Calculated properties

| crystal | system | theory | remark | ΔH(298 K) of reaction [eV] |
|---|---|---|---|---|
| the reaction MoH2Cp2(g) + 10 O2(g) → Mo(s) + 10 CO2(g) + 6 H2(g) | - | ωB97M-V with measured sublimation enthalpies | this method missed its lab check | -42.78 |
| the reaction Ru(cymene)(chd)(g) + 21/2 CH3OH(g) → Ru(s) + 21/2 CO(g) + 16 CH4(g) | chd: 1,3-cyclohexadiene, cymene: p-cymene | ωB97M(2) with measured sublimation enthalpies | the same calculation in ωB97M-V missed its lab check | -3.59 |
| reaction Cu(P(CH3)3)Cp(g) + 1/2 O2(g) + NH3(g) → Cu(s) + CpH(g) + P(CH3)3(g) + 1/2 N2(g) + H2O(g) | - | CCSD(T) with measured sublimation enthalpies | - | -1.77 |